Formula  Space group  Case  Theory  Energy cost of the most favourable interchange of one titanium atom and one zirconium atom [eV]
tetragonal Al2Ir2Ru2TiZr  #115  elements: Ti and Zr  HSE06 hybrid DFT  0.04